With PBEsol, we obtain for Sr2TiSnO6 in I4/m (-1.6% uniaxial strain along [001]) a mean lateral strain ε_lat of 0.496 %. Calculations on TiSi5C6 in P3m1 (-1% uniaxial strain along [11-20]) with PBEsol yield a mean lateral strain ε_lat of 0.181 %.